{"formula": "Co3B", "sg": "Pnma", "case": "(001) surface, 8.7 Å film", "xc": "GGA-PBEsol", "total magnetic moment per atom [μ_B/atom]": 0.88}